{"formula": "Ge1 Nb6 Pt1", "sg": "Pm-3", "case": "neutral platinum vacancy defect, simulation box of 32 atoms", "xc": "rMS-RPBEl", "N(E) within ~0.4 eV of EF [states/eV per atom]": 1.136}
{"formula": "Sc3Hf2NbN6", "sg": "C2/m", "case": "(010) surface, 14.1 Å film", "xc": "r2SCAN+D3(BJ)", "N(E) within ~0.2 eV of EF [states/eV per atom]": 0.425}
{"formula": "CsSrBr3", "sg": "R3c", "case": "(11-20) surface, 4.2 Å film", "xc": "DFT (r2SCAN)", "VBM depth below vacuum [eV]": 6.47}
{"formula": "Ni1 Yb1 (010)", "sg": "Pnma", "case": "5.8 Å thick film", "xc": "BEEF-vdW", "remark": "4f levels left out", "electron affinity χ [eV]": 3.37}
{"formula": "L21 NbCo2Ga (110)", "case": "8.3 Å thick film", "xc": "PBEsol+DMFT", "largest persistent d-electron local moment in the paramagnet [μ_B]": 0.350, "maximum equal-time d-shell moment [μ_B]": 1.738, "m*/m_band": 1.487}
{"formula": "Mo1 Nb2 W1", "sg": "P4/mmm", "case": "neutral molybdenum vacancy defect, simulation box of 32 atoms", "xc": "DFT (PBEsol)", "N(E) within ~0.4 eV of EF [states/eV per atom]": 0.730}
{"formula": "Cu2 Pd3 (001)", "sg": "P4/mmm", "case": "9.0 Å thick film", "xc": "SevenNet-0 (machine-learned potential)", "surface formation energy [J m-2]": 1.38}
{"formula": "C1 Si8 Sn1", "sg": "Cm", "xc": "rVV10", "remark": "doubtful: it includes the strain energy of another functional's geometry", "heat of formation [eV/atom]": 0.21}
{"formula": "Au1 N2 Si1 Ti4", "sg": "P-6m2", "case": "neutral antisite silicon on the gold sublattice, simulation box of 32 atoms", "xc": "DFT (r2SCAN)", "average nearest-neighbor outward relaxation at the defect site [Å]": -0.007, "largest host-atom relaxation distance [Å]": 0.024}
{"formula": "O2 Sb2 Se3 Sr2", "sg": "C2/m", "xc": "OFR2", "effective mass of electrons [mₑ]": 0.31}
{"formula": "La3 N4 Sm1", "sg": "Pm-3m", "xc": "DFT (PBEsol)", "heat of formation [eV/atom]": -1.30}
{"formula": "ZnIn2MnO6", "sg": "R3", "xc": "GW (G₀W₀@HSE06)", "computed largest Eg near the Fermi energy [eV]": 4.145, "computed E_LUMO − E_HOMO [eV]": 4.145}
{"formula": "Au2 In1 Pd1", "sg": "P4/mmm", "xc": "SG4", "N(E) within ~0.4 eV of EF [states/eV per atom]": 0.412}
{"formula": "Nb2Fe3Co", "sg": "R-3m", "case": "Ni substituting for Fe, 1 in 12", "xc": "vdW-DF2", "N(E) within ~0.4 eV of EF [states/eV per atom]": 1.298, "electron spin polarization in an energy window around EF [%]": -1.41, "maximum spin magnetic moment on a single atom [μ_B]": 1.297}
{"formula": "Cu2 Nb1 (11-20)", "sg": "P6/mmm", "case": "4.2 Å thick film", "xc": "r2SCAN+SOC", "surface formation energy [J m-2]": 2.18}
{"formula": "AlB2-type HfB2", "sg": "P6/mmm", "case": "Al substituting for Hf, 12.5% Al", "xc": "DFT (PBEsol)", "N(E) within ~0.4 eV of EF [states/eV per atom]": 0.090}